CaMg4Sn2 in P42/mnm, no. 136, (221) surface; r²SCAN; surface energy per unit area 0.65 J m⁻²
face-centered cubic strontium, (111) surface; r²SCAN; surface energy per unit area 0.38 J m⁻²
Hf2ZrN4 in Pnma, (101) surface; r²SCAN; surface energy per unit area 1.85 J m⁻²
tetragonal platinum(II) oxide, (001) surface; r²SCAN; surface energy per unit area 1.14 J m⁻²
CdCu2S3SeSn in Cm, no. 8, (100) surface; r²SCAN+rVV10 (remark: may be polar); surface energy per unit area 0.62 J m⁻²
Cs2ORb2 in Pbam, no. 55, (001) surface; r²SCAN+rVV10 (remark: perhaps lowered by a distortion); surface energy per unit area 0.09 J m⁻²
Ga2MgN4Si in Pmn21, no. 31, (120) surface; r²SCAN; surface energy per unit area 1.94 J m⁻²
AgGaSSe in Cc, no. 9, (110) surface; r²SCAN; surface energy per unit area 0.39 J m⁻²
ClSSr in C2/m, no. 12, (20-1) surface; r²SCAN+U; surface energy per unit area 0.03 J m⁻²
HoMg2Co9 in R-3m, (02-21) surface; r²SCAN; surface energy per unit area 1.91 J m⁻²
Ho4MgS7 in C2/m, no. 12, (001) surface; r²SCAN+rVV10; surface energy per unit area 0.80 J m⁻²
inverse spinel zinc orthostannate in P4122, no. 91, (001) surface; r²SCAN+rVV10; surface energy per unit area 1.43 J m⁻²
CaMgZnAs2 in P3m1, (0001) surface; r²SCAN+rVV10; surface energy per unit area 0.78 J m⁻²
Ga3Zr2 in Fdd2, no. 43, (101) surface; r²SCAN+rVV10; surface energy per unit area 1.95 J m⁻²
O4PtZn2 in Imma, no. 74, (101) surface; r²SCAN+rVV10; surface energy per unit area 1.41 J m⁻²
lithium chloride in P63mc, no. 186, (21-30) surface; r²SCAN; surface energy per unit area 0.27 J m⁻²
Co4Ga3Ta in I4/mmm, no. 139, (101) surface; r²SCAN; surface energy per unit area 2.17 J m⁻²
BiRe2O6 in C2/c, (100) surface; r²SCAN; surface energy per unit area 0.97 J m⁻²
Hg4MgS5 in I-4m2, no. 119, (100) surface; r²SCAN; surface energy per unit area 0.33 J m⁻²
BaGaPtSn2 in I4mm, no. 107, (100) surface; r²SCAN; surface energy per unit area 0.73 J m⁻²
Ge2Se3 in P21/c, no. 14, (021) surface; r²SCAN+rVV10; surface energy per unit area 0.34 J m⁻²
Sc5P4Se in I4/m, (001) surface; r²SCAN; surface energy per unit area 0.75 J m⁻²
S4SeZn5 in I-4m2, no. 119, (100) surface; r²SCAN; surface energy per unit area 0.51 J m⁻²
potassium tritelluride in Cmc21, no. 36, (111) surface; r²SCAN+rVV10; surface energy per unit area 0.29 J m⁻²
O6Pb2Pt in Pnnm, no. 58, (100) surface; r²SCAN; surface energy per unit area 0.84 J m⁻²
brownmillerite dicalcium aluminate, (011) surface; r²SCAN+rVV10 (remark: may be polar); surface energy per unit area 1.87 J m⁻²
fcc samarium, (100) surface; r²SCAN; surface energy per unit area 0.92 J m⁻²
AgRhTm4 in F-43m, no. 216, (331) surface; r²SCAN; surface energy per unit area 1.23 J m⁻²
GeSb3Se6 in R3, no. 146, (01-18) surface; r²SCAN+rVV10; surface energy per unit area 0.25 J m⁻²
GeLaPt in I41md, no. 109, (101) surface; r²SCAN; surface energy per unit area 1.24 J m⁻²
Rh2FeAl in Fm-3m, (331) surface; r²SCAN; surface energy per unit area 2.30 J m⁻²
Au7Li2Pd3 in Fmmm, no. 69, (013) surface; r²SCAN+rVV10; surface energy per unit area 1.27 J m⁻²